Calculated properties

monoclinic Hf1 Si8 Ti7 (Pm, no. 6), Al-on-Si substitution (site 8 of 8), 3.12% Al by r2SCAN → DOS near EF (about ±0.4 eV) 0.370 states/eV per atom
trigonal Cd1 Ge1 N2 (P3m1, no. 156), C-on-N substitution (next to 1 Ge), 25% C by PBEsol → DOS near EF (about ±0.4 eV) 0.221 states/eV per atom
trigonal C5 Mo2 Nb1 W2 (P3m1, no. 156) by r²SCAN+rVV10 → DOS near EF (about ±0.4 eV) 0.298 states/eV per atom
VTaSe4 (P-6m2), neutral Se vacancy (next to 3 V), 24-atom cell by PBE → DOS near EF (about ±0.4 eV) 0.621 states/eV per atom, spin polarisation in the vicinity of the Fermi level 0.07 %, M_tot per cell 0.199 μB, highest spin magnetic moment among all atomic sites 0.090 μB
tetragonal Co4 Fe7 Ni3 (P4/mmm, no. 123), Mn-on-Fe substitution (site 1 of 4), 14.3% Mn by r2SCAN → DOS near EF (about ±0.4 eV) 0.602 states/eV per atom, spin polarisation in the vicinity of the Fermi level -55.88 %, M_tot per cell 31.3 μB, highest spin magnetic moment among all atomic sites 3.517 μB
tetragonal Ge1 Si1 W1 (I4mm, no. 107), Ga-on-Ge substitution, 1 in 9 by PBE → DOS near EF (about ±0.4 eV) 0.209 states/eV per atom
RuVCN (P3m1), W substituting for V (next to 6 N), 1 in 8 by rSCAN (remark: doubtful: the average over energy may be far from the value at the Fermi level itself, and can even change the other way) → DOS near EF (about ±0.4 eV) 0.571 states/eV per atom
rhombohedral Al1 Ga1 P1 Sb1 (R3m, no. 160), neutral antisite Sb on the Al sublattice, 28-atom cell by MS2 → DOS near EF (about ±0.4 eV) 0.086 states/eV per atom